Computed values

r²SCAN+U run on CaMnO3 [R-3], at 600 K finished: phonon thermal conductivity = 4.8 W/(m K), isotopically pure κph = 4.8 W/(m K), phonon thermal conductivity for a grain size of 100 nm = 3.8 W/(m K), thermal diffusivity due to phonons = 1.4 mm²/s, CV = 3.32 MJ/(m³ K), heat-capacity-weighted anharmonic phonon linewidth as a percentage of frequency = 3.8
r²SCAN + SOC run on Ba3CaGe2O6 [P-3m1, No. 164], mobile holes (h⁺) finished: thermopower at 600 K for a doping level of 1e+18 cm⁻³ = 610 uV/K, thermopower at 600 K for a doping level of 1e+19 cm⁻³ = 412 uV/K, thermopower at 600 K for a doping level of 1e+20 cm⁻³ = 223 uV/K, thermopower at 600 K for a doping level of 1e+21 cm⁻³ = 80 uV/K